Simulation summary

With SOGGA, we obtain for Ge₂In₂Te₅ (P3̄m1) a density of states within about 0.2 eV of the Fermi level of 0.240 states/eV per atom.

With DFT-PBEsol, we obtain for MgYScNi₂ (I4̄m2) a density of states within about 0.2 eV of the Fermi level of 0.846 states/eV per atom, a shear modulus (Hill average) of 11.11 GPa, a Young's modulus (Hill average) of 31.92 GPa, an elastic constant C11 of 100.6 GPa, an elastic constant C12 of 77.34 GPa and an elastic constant C13 of 65.74 GPa.